- c-silicon, Pt_{Si}–As_{Si} pair, charge -1, spin 1, about C3v symmetry, nucleus: As with 3 Si at 2.37 Å and 1 Pt at 2.42 Å, part of the defect, 2.42 Å from the atom with the most spin: HSE06 (remark: the ground state is unsure; sensitive to the k-mesh; the isotropic part lacks core polarization; in a test radical the isotropic part was over 25% off the all-electron value) A_iso(⁷⁵As) -48.7 MHz, ⁷⁵As anisotropic HFCC (A∥ − A_iso)/2 -1.41 MHz
- ZnEt2 adsorbed on hydroxylated α-Al2O3(0001), with 15.3 bridging OH per nm², molecular adsorption, coverage 0.73 nm⁻²: RPBE-D3//r2SCAN+rVV10 (remark: not checked against measurements) adsorption energy, defined as E(adsorbate/surface) − E(surface) − E(free adsorbate) -0.87 eV